{"compound": "intermetallic Mn₃Au₄", "space_group": "I4/mmm, tetragonal", "system": "titanium-for-manganese substitution (14-fold site), on 1 of 15 sublattice sites", "method": "GGA-PBEsol", "remark": "not the ground state", "N(E) within ~0.4 eV of EF [states/eV per atom]": 0.625, "spin polarization near the Fermi level [%]": -31.26, "net μ_spin per cell [Bohr magnetons]": 52.25, "maximum spin magnetic moment on a single atom [Bohr magnetons]": 3.873}
{"compound": "intermetallic Ag₂In", "space_group": "Pnma, orthorhombic", "method": "rev-vdW-DF2", "N(E) within ~0.4 eV of EF [states/eV per atom]": 0.295}
{"compound": "Pt2NiZn", "space_group": "P4/mmm", "system": "Cu substituting for Ni, 1 in 8", "method": "r2SCAN+rVV10", "N(E) within ~0.4 eV of EF [states/eV per atom]": 0.624, "spin polarization near the Fermi level [%]": -39.74, "net μ_spin per cell [Bohr magnetons]": 8.79, "maximum spin magnetic moment on a single atom [Bohr magnetons]": 0.955}
{"compound": "δ-Pd₂Al₃", "system": "copper-for-aluminum substitution (11-fold site), 5.56% Cu-doped", "method": "HSE", "N(E) within ~0.4 eV of EF [states/eV per atom]": 0.230}
{"compound": "intermetallic WRuCu₂Al₆", "space_group": "Amm2, orthorhombic", "system": "neutral tungsten on the copper site (14-fold site), cell size N_atoms = 30", "method": "HSE", "N(E) within ~0.4 eV of EF [states/eV per atom]": 0.299}
{"compound": "Ca3In4Ge2", "space_group": "P31m", "method": "r2SCAN+rVV10", "N(E) within ~0.4 eV of EF [states/eV per atom]": 0.339}
{"compound": "intermetallic TiV₄Cr", "space_group": "C2/m, monoclinic", "method": "r²SCAN", "N(E) within ~0.4 eV of EF [states/eV per atom]": 1.444}
{"compound": "Ag11AuSn4", "space_group": "Pm", "system": "close pair", "method": "HSE03", "remark": "doubtful", "N(E) within ~0.4 eV of EF [states/eV per atom]": 0.257}
{"compound": "titanium ruthenium silicide Ti₄Ru₅Si", "space_group": "P4/mmm, tetragonal", "method": "vdW-DF-cx", "N(E) within ~0.4 eV of EF [states/eV per atom]": 0.265}
{"compound": "AsP₃", "space_group": "R3m, rhombohedral", "method": "r2SCAN+D3(BJ)", "N(E) within ~0.4 eV of EF [states/eV per atom]": 0.151}
{"compound": "scandium iron cobalt carbide ScFeCo₂C", "space_group": "P4/mmm, tetragonal", "system": "aluminum-for-cobalt substitution, on 1 of 12 sublattice sites", "method": "r²SCAN", "remark": "doubtful", "N(E) within ~0.4 eV of EF [states/eV per atom]": 0.470, "spin polarization near the Fermi level [%]": -9.47, "net μ_spin per cell [Bohr magnetons]": 8.65, "maximum spin magnetic moment on a single atom [Bohr magnetons]": 1.784}
{"compound": "Ni2MoGe3", "space_group": "Pmc21", "system": "Bi substituting for Ge (next to 4 Mo and 2 Ni), 1 in 12", "method": "HSE03", "N(E) within ~0.4 eV of EF [states/eV per atom]": 0.258}
{"compound": "iron silicide Fe₁₁Si", "space_group": "Cmmm, orthorhombic", "method": "HSE", "N(E) within ~0.4 eV of EF [states/eV per atom]": 0.351, "spin polarization near the Fermi level [%]": -34.85, "maximum spin magnetic moment on a single atom [Bohr magnetons]": 2.944}
{"compound": "zirconium titanium tantalum silicide ZrTiTa₂Si₈", "space_group": "Amm2, orthorhombic", "method": "GGA-PBEsol", "remark": "doubtful: it relaxed to a cell whose proportions differ from the given one's by over 8%", "N(E) within ~0.4 eV of EF [states/eV per atom]": 0.419}
{"compound": "intermetallic RuCo₃NiAg₃", "space_group": "P1, triclinic", "method": "GGA-PBEsol", "N(E) within ~0.4 eV of EF [states/eV per atom]": 1.022, "spin polarization near the Fermi level [%]": -47.09, "maximum spin magnetic moment on a single atom [Bohr magnetons]": 1.784, "mixing enthalpy with respect to Cm RuCo₄Ag₃ and Cm RuNi₄Ag₃ [meV/atom]": -1.726}
{"compound": "scandium iridium oxide ScIrO₄", "space_group": "P2₁/c, monoclinic", "system": "cobalt-for-iridium substitution, on 1 of 8 sublattice sites", "method": "GGA-PBEsol", "N(E) within ~0.4 eV of EF [states/eV per atom]": 0.559, "spin polarization near the Fermi level [%]": -1.60, "net μ_spin per cell [Bohr magnetons]": 1.953, "maximum spin magnetic moment on a single atom [Bohr magnetons]": 0.593}